BaMn(AsO4)2 [C2/m], at 300 K by r²SCAN+U -> lattice thermal conductivity within one 100 nm grain (a) 1.9 W/(m K), lattice thermal conductivity within one 100 nm grain (b) 3.3 W/(m K), lattice thermal conductivity within one 100 nm grain (c) 1.2 W/(m K)
Sn4TeS3 [Pm, #6], T = 300 K by r²SCAN+rVV10 -> lattice thermal conductivity within one 100 nm grain (a) 0.79 W/(m K), lattice thermal conductivity within one 100 nm grain (b) 1.9 W/(m K), lattice thermal conductivity within one 100 nm grain (c) 0.43 W/(m K)
Mg4SnGe [R-3m, #166], T = 600 K by DFT-r2SCAN -> lattice thermal conductivity within one 100 nm grain (a) 2.4 W/(m K), lattice thermal conductivity within one 100 nm grain (b) 2.4 W/(m K), lattice thermal conductivity within one 100 nm grain (c) 2.0 W/(m K)
Co2InSnO6 [R3, #146], T = 600 K by r²SCAN+U -> lattice thermal conductivity within one 100 nm grain (a) 4.0 W/(m K), lattice thermal conductivity within one 100 nm grain (b) 4.0 W/(m K), lattice thermal conductivity within one 100 nm grain (c) 3.7 W/(m K)
La3MoO7 [P212121, #19], T = 300 K by r²SCAN+U -> lattice thermal conductivity within one 100 nm grain (a) 1.2 W/(m K), lattice thermal conductivity within one 100 nm grain (b) 2.0 W/(m K), lattice thermal conductivity within one 100 nm grain (c) 1.5 W/(m K)
CaCuMg14O16 [Pmmm, #47], T = 600 K by DFT-r2SCAN -> lattice thermal conductivity within one 100 nm grain (a) 5.7 W/(m K), lattice thermal conductivity within one 100 nm grain (b) 5.9 W/(m K), lattice thermal conductivity within one 100 nm grain (c) 4.8 W/(m K)
Mn2SnS4 [Cmmm, #65], T = 300 K by DFT-r2SCAN -> lattice thermal conductivity within one 100 nm grain (a) 1.4 W/(m K), lattice thermal conductivity within one 100 nm grain (b) 1.6 W/(m K), lattice thermal conductivity within one 100 nm grain (c) 2.7 W/(m K)
SiAsSe [Pnna, #52], T = 600 K by r²SCAN+rVV10 -> lattice thermal conductivity within one 100 nm grain (a) 2.8 W/(m K), lattice thermal conductivity within one 100 nm grain (b) 2.9 W/(m K), lattice thermal conductivity within one 100 nm grain (c) 0.37 W/(m K)
anorpiment (As2S3) [P-1], at 300 K by r²SCAN+rVV10 -> lattice thermal conductivity within one 100 nm grain (a) 1.6 W/(m K), lattice thermal conductivity within one 100 nm grain (b) 1.4 W/(m K), lattice thermal conductivity within one 100 nm grain (c) 0.66 W/(m K)
MgGa2TeSe3 [P1, #1], T = 600 K by r²SCAN+rVV10 -> lattice thermal conductivity within one 100 nm grain (a) 1.6 W/(m K), lattice thermal conductivity within one 100 nm grain (b) 1.7 W/(m K), lattice thermal conductivity within one 100 nm grain (c) 2.3 W/(m K)
RhSbO4 [P21/c, #14], T = 300 K by DFT-r2SCAN -> lattice thermal conductivity within one 100 nm grain (a) 14 W/(m K), lattice thermal conductivity within one 100 nm grain (b) 12 W/(m K), lattice thermal conductivity within one 100 nm grain (c) 16 W/(m K)
MnVO3-I, T = 600 K by r²SCAN+U -> lattice thermal conductivity within one 100 nm grain (a) 3.6 W/(m K), lattice thermal conductivity within one 100 nm grain (b) 3.5 W/(m K), lattice thermal conductivity within one 100 nm grain (c) 3.1 W/(m K)
CdGeAsP [Cc, #9], T = 300 K by DFT-r2SCAN -> lattice thermal conductivity within one 100 nm grain (a) 3.4 W/(m K), lattice thermal conductivity within one 100 nm grain (b) 3.1 W/(m K), lattice thermal conductivity within one 100 nm grain (c) 3.1 W/(m K)
benitoite-type BaTiSi3O9, T = 600 K by DFT-r2SCAN -> lattice thermal conductivity within one 100 nm grain (a) 1.5 W/(m K), lattice thermal conductivity within one 100 nm grain (b) 1.5 W/(m K), lattice thermal conductivity within one 100 nm grain (c) 2.5 W/(m K)
SnVO(PO4) [P-1, #2], T = 300 K by r²SCAN+U -> lattice thermal conductivity within one 100 nm grain (a) 2.0 W/(m K), lattice thermal conductivity within one 100 nm grain (b) 2.3 W/(m K), lattice thermal conductivity within one 100 nm grain (c) 1.9 W/(m K)
BaCaFeN2 [C2/m, #12], T = 600 K by DFT-r2SCAN -> lattice thermal conductivity within one 100 nm grain (a) 2.6 W/(m K), lattice thermal conductivity within one 100 nm grain (b) 2.0 W/(m K), lattice thermal conductivity within one 100 nm grain (c) 1.9 W/(m K)